{"compound": "Ru12LaB6", "space_group": "R-3m, No. 166", "method": "SevenNet-0 (machine-learned potential)", "shear modulus (Hill average) [GPa]": 47.81, "Young's modulus (Hill average) [GPa]": 132.9, "elastic constant C11 [GPa]": 271.4, "elastic constant C12 [GPa]": 184.2, "elastic constant C13 [GPa]": 155.9, "elastic constant C33 [GPa]": 273.1}